DFT results

When Vac<sub>Al</sub><sup>×</sup> (site 2 of 2) in Al<sub>2</sub>B<sub>3</sub>N<sub>5</sub> [R3m] (cell size N<sub>atoms</sub> = 40) is calculated with HSEsol (remark: doubtful), the net spin magnetisation per cell is 0.500 μB and the highest spin moment of any atom is 0.205 μB.
When N<sub>S</sub> (site 3 of 3) in Sn<sub>2</sub>S<sub>3</sub>Se [Imm2] (site fraction 1/12) is calculated with r2SCAN, the net spin magnetisation per cell is 0.998 μB.